{"formula": "As on Al's site near the interface of Al2O3 on cation-terminated In0.5Ga0.5As(001)", "case": "1.5 Å into the amorphous Al2O3 from interface 1, the upper cation-terminated (001) face of In0.5Ga0.5As against Al2O3, at a site bonded to 4 O", "xc": "HSE06 hybrid DFT", "remark": "one site in one model; shallow levels aren't counted", "equilibrium defect charge state across the full band gap of In₀.₅Ga₀.₅As [e]": 0.00}